DFT results

Task: estimate the EAM (force field) result for antifluorite Mg2Pb (ε_[001] = -3%, uniaxial).
Answer: energy relative to the unstrained structure -0.309 meV/atom and tension-positive uniaxial stress 0.087 GPa

Task: estimate the LDA result for a 2D sheet of ZrPtSe2Te2 (remark: doubtful).
Answer: WF 4.7 eV

Q: What does MACE-MPA-0 (machine-learned potential) give for Sn2CSiO8 (Cmmm)?
A: The G_Hill is 43.55 GPa and the Hill-averaged Young's modulus is 113.4 GPa.

Task: estimate the LDA result for BaSnP2O8 (C2/m) (+2.4% strain along the [001] axis, no transverse cell relaxation).
Answer: m_e* 0.63 m₀

Q: What does PBE0@PBE give for a 2D sheet of ordered GeSe0.5Te0.5 (uniaxial strain of +2% in the sheet plane, transverse to the shortest primitive vector, no Poisson relaxation)?
A: The calculated E_gap is 1.7 eV.

Task: estimate the PBE result for ReMn9Ru3B (P63/mmc).
Answer: a-axis length 7.508 Å and c-axis lattice parameter 7.891 Å

Q: What does r2SCAN give for Pb2TiSnO6 (P4/mmm)?
A: The mean atomic volume is 13 Å3/atom.

Task: estimate the PBE result for ordered Mg0.5Cd0.5SnO3 (R3).
Answer: m_e* 0.22 m₀

Q: What does PW91 give for ordered Ta0.25Nb0.75N (P-6m2) (remark: doubtful: it includes the strain energy of another functional's geometry)?
A: The enthalpy of formation is -1.4 eV/atom.

Task: estimate the LDA result for ordered KSn0.5Ge0.5Cl3 (Pm) (remark: doubtful).
Answer: directionally averaged hole effective mass (harmonic mean) 0.793 m₀

Q: What does LDA give for PbMgSeTe (R3m)?
A: The m_e* is 0.30 m₀.

Task: estimate the r2SCAN result for AuAg2In2 (Aea2).
Answer: mean atomic volume 21 Å3/atom